Computed values

DFT-r2SCAN predicts that an O atom (bonded to 2 In and 1 Zn; 2.78 Å from the defect) at interstitial H (charge -1; as H on metal; nearest metals Ga at 1.6 Å, Ga at 2.1 Å, Zn at 3.3 Å, In at 3.3 Å and Ga at 3.3 Å) in amorphous InGaZnO$_4$ (remark: such values missed their lab check; a learned potential made the glass; usually not the lowest form at this charge) has a nuclear quadrupole coupling constant C_Q of ¹⁷O of 3.60 MHz and an EFG asymmetry parameter η of 0.25.